At the PBEsol level, the Bi<sub>Si</sub> defect in Cu2 Se4 Si1 Zn1 (I-4) (1 out of 4) shows a ΔE<sub>sub</sub> of 1.4 eV.
At the MACE-MPA-0 (machine-learned potential) level, O4 Si1 Sn1 (Cmmm) shows a compression modulus of 227 GPa.
At the HSE06@PBE level, a Hg1 S2 Zn1(11-20) slab (P3m1) (5.9 Å slab) shows an electron affinity of 3.8 eV.
At the WC level, the Zr<sub>Nb</sub> defect in Al2 Nb1 Ru1 (I-4m2) (20% Zr-doped) shows an electronic DOS in a window of about ±0.4 eV centered on the Fermi energy of 0.477 states/eV per atom.